Calculated properties

crystal; symmetry; system; theory; remark; result
beta-brass (CuZn); -; -; r²SCAN + Boltzmann transport; this method missed its lab check; "phonon contribution to the electrical resistivity at 295 K 3.87 micro-ohm cm; phonon contribution to the electrical resistivity at 373 K 4.95 micro-ohm cm; phonon contribution to the electrical resistivity at 673 K 9.05 micro-ohm cm"
hexagonal WC; P-6m2; -; r²SCAN + Boltzmann transport with electron-phonon scattering; this method missed its lab check; "a-axis phonon-limited resistivity at 295 K 12.7 micro-ohm cm; c-axis phonon-limited resistivity at 295 K 12.5 micro-ohm cm; resistivity due to phonon scattering at T = 295 K (1/σ_avg, with σ averaged over directions) 12.6 micro-ohm cm; electron mean free path λ at 295 K, from the ρλ product and the phonon-limited resistivity 22.4 nm"
strontium silver germanide (SrAg2Ge2); No. 139; -; PBEsol + Boltzmann transport; the same calculation in r2SCAN missed its lab check; "a-axis phonon-limited resistivity at 295 K 15.2 micro-ohm cm; c-axis phonon-limited resistivity at 295 K 8.08 micro-ohm cm; direction-averaged phonon-limited resistivity at 295 K 11.7 micro-ohm cm"
Heusler Cu2TiIn; No. 225; -; PBEsol + Boltzmann transport with electron-phonon scattering; the same calculation in r2SCAN missed its lab check; "phonon contribution to the electrical resistivity at 295 K 18.7 micro-ohm cm; electron mean free path λ at 295 K, from the ρλ product and the phonon-limited resistivity 6.53 nm"
Hf2Au; I4/mmm; -; r²SCAN + Boltzmann transport with electron-phonon scattering; this method missed its lab check; "a-axis phonon-limited resistivity at 295 K 19.8 micro-ohm cm; c-axis phonon-limited resistivity at 295 K 24.3 micro-ohm cm; resistivity due to phonon scattering at T = 295 K (1/σ_avg, with σ averaged over directions) 21.1 micro-ohm cm; electron mean free path λ at 295 K, from the ρλ product and the phonon-limited resistivity 10.8 nm"
Heusler Cu2HfAl; No. 225; -; r²SCAN + Boltzmann transport with electron-phonon scattering; this method missed its lab check; "phonon contribution to the electrical resistivity at 295 K 12.9 micro-ohm cm; electron mean free path λ at 295 K, from the ρλ product and the phonon-limited resistivity 9.19 nm"
NbAu2 intermetallic; No. 191; -; PBEsol + Boltzmann transport; "the same calculation in r2SCAN missed its lab check; the phonons aren't converged; the lattice has imaginary phonons at 295 K in one or more functionals"; "a-axis phonon-limited resistivity at 295 K 24.4 micro-ohm cm; c-axis phonon-limited resistivity at 295 K 9.41 micro-ohm cm; direction-averaged phonon-limited resistivity at 295 K 15.9 micro-ohm cm"
hcp Na; -; -; PBEsol + Boltzmann transport with electron-phonon scattering; -; "a-axis phonon-limited resistivity at 295 K 3.40 micro-ohm cm; c-axis phonon-limited resistivity at 295 K 3.41 micro-ohm cm; resistivity due to phonon scattering at T = 295 K (1/σ_avg, with σ averaged over directions) 3.40 micro-ohm cm; electron mean free path λ at 295 K, from the ρλ product and the phonon-limited resistivity 41.0 nm"
L12 Mg3In; -; -; RPBE + Boltzmann transport with electron-phonon scattering; the same calculation in r2SCAN missed its lab check; "phonon contribution to the electrical resistivity at 295 K 6.25 micro-ohm cm; electron mean free path λ at 295 K, from the ρλ product and the phonon-limited resistivity 14.6 nm"
hcp Mg; P63/mmc; -; r²SCAN + Boltzmann transport with electron-phonon scattering; -; "a-axis phonon-limited resistivity at 295 K 4.30 micro-ohm cm; c-axis phonon-limited resistivity at 295 K 3.63 micro-ohm cm; resistivity due to phonon scattering at T = 295 K (1/σ_avg, with σ averaged over directions) 4.05 micro-ohm cm; electron mean free path λ at 295 K, from the ρλ product and the phonon-limited resistivity 25.8 nm"
D019 MoIr3; -; -; r²SCAN with spin–orbit coupling + Boltzmann transport; the same calculation in r2SCAN missed its lab check; "a-axis phonon-limited resistivity at 295 K 17.7 micro-ohm cm; c-axis phonon-limited resistivity at 295 K 16.5 micro-ohm cm; direction-averaged phonon-limited resistivity at 295 K 17.3 micro-ohm cm"
hcp Ca; P63/mmc; -; RPBE + Boltzmann transport with electron-phonon scattering; -; "a-axis phonon-limited resistivity at 295 K 8.49 micro-ohm cm; c-axis phonon-limited resistivity at 295 K 6.56 micro-ohm cm; resistivity due to phonon scattering at T = 295 K (1/σ_avg, with σ averaged over directions) 7.73 micro-ohm cm; electron mean free path λ at 295 K, from the ρλ product and the phonon-limited resistivity 24.0 nm"
CaCu2Si2; I4/mmm; -; PBEsol + Boltzmann transport; the same calculation in r2SCAN missed its lab check; "a-axis phonon-limited resistivity at 295 K 9.40 micro-ohm cm; c-axis phonon-limited resistivity at 295 K 6.59 micro-ohm cm; direction-averaged phonon-limited resistivity at 295 K 8.23 micro-ohm cm"
L1₂-ordered Pt3Ag; -; -; RPBE + Boltzmann transport with electron-phonon scattering; the same calculation in r2SCAN missed its lab check; "phonon contribution to the electrical resistivity at 295 K 9.90 micro-ohm cm; electron mean free path λ at 295 K, from the ρλ product and the phonon-limited resistivity 7.14 nm"
α-Zr; -; -; RPBE + Boltzmann transport with electron-phonon scattering; -; "a-axis phonon-limited resistivity at 295 K 45.9 micro-ohm cm; c-axis phonon-limited resistivity at 295 K 39.1 micro-ohm cm; resistivity due to phonon scattering at T = 295 K (1/σ_avg, with σ averaged over directions) 43.4 micro-ohm cm; electron mean free path λ at 295 K, from the ρλ product and the phonon-limited resistivity 3.28 nm"
Zr2Cu intermetallic; No. 12; axes b < c < a; r²SCAN + Boltzmann transport with electron-phonon scattering; this method missed its lab check; "resistivity due to phonon scattering at T = 295 K (1/σ_avg, with σ averaged over directions) 103 micro-ohm cm; electron mean free path λ at 295 K, from the ρλ product and the phonon-limited resistivity 1.50 nm"